DFT-PBEsol run on rutile SnO2, O-site P, 3.12% P substitution finished: total spin moment per cell = 1 μ_B, maximum local spin moment = 0.489 μ_B
AM05 run on V3Ba2O9 in P21, No. 4, Ba-site K (10-fold site), on 1 of 4 sublattice sites finished: total spin moment per cell = 1 μ_B, maximum local spin moment = 0.642 μ_B
DFT-PBEsol run on VFeO4 in I-4m2, No. 119, vanadium-site Sn, on 1 of 4 sublattice sites (remark: doubtful) finished: total spin moment per cell = 0.057 μ_B, maximum local spin moment = 3.282 μ_B
PBEsol+U run on epsilon-VPO5 in Cc, No. 9, P-site Si, on 1 of 4 sublattice sites finished: total spin moment per cell = 1 μ_B, maximum local spin moment = 0.115 μ_B